Calculated properties

According to MS2, AlNi (P6$_{3}$/mmc) (remark: doubtful) has a mean Fermi velocity of 5.853 10⁵ m/s.
At the revPBE level, Ru$_{3}$Cu (R-3m) (remark: doubtful) shows a mean Fermi velocity of 4.983 10⁵ m/s.
According to DFT-r2SCAN, alpha-Ti (P63/mmc) (+1.5% uniaxial strain along [1-100], other dimensions held) (remark: doubtful) has a mean Fermi velocity of 2.924 10⁵ m/s.
According to DFT-PBE, Co$_{2}$GeSi (P4/mmm) (at 8 GPa) (remark: doubtful) has a mean Fermi velocity of 3.897 10⁵ m/s.
According to DFT-PBEsol, TiFe (Pm-3m) has a mean Fermi velocity of 4.219 10⁵ m/s.
At the DFT-PBEsol level, Co$_{2}$RhAl (P2/m) (on the lattice of IrRhCo2) (remark: doubtful) shows a mean Fermi velocity of 2.013 10⁵ m/s.
According to DFT-PBEsol, AuCu3-type Sn$_{3}$Th (-1% biaxial strain in the (001) plane) (remark: doubtful) has a mean Fermi velocity of 5.584 10⁵ m/s.
At the rSCAN level, HfPbGe2 (P-4m2) shows a mean Fermi velocity of 4.121 10⁵ m/s.
According to DFT-PBE, InBSb$_{2}$ (Cm) (remark: doubtful) has a mean Fermi velocity of 6.515 10⁵ m/s.
According to DFT (LDA), AlNbN$_{2}$ (P-3m1) (remark: doubtful) has a mean Fermi velocity of 4.521 10⁵ m/s.
According to DFT (LDA), SiCu$_{3}$ (Pm-3m) (on the lattice of PtCu3) (remark: doubtful) has a mean Fermi velocity of 9.970 10⁵ m/s.
According to DFT-PBE, L12 Pt3Zn (Pm-3m) has a mean Fermi velocity of 4.541 10⁵ m/s.
According to DFT (LDA), ReMn2Si (Fm-3m) has a mean Fermi velocity of 2.683 10⁵ m/s.
According to DFT-PBE, TiSiC2 (R3m) has a mean Fermi velocity of 1.739 10⁵ m/s.
At the DFT (LDA) level, GaAs (P6$_{3}$/mmc) shows a mean Fermi velocity of 3.862 10⁵ m/s.
According to DFT-r2SCAN, Ga$_{3}$Y (Pm-3m) (remark: doubtful) has a mean Fermi velocity of 8.064 10⁵ m/s.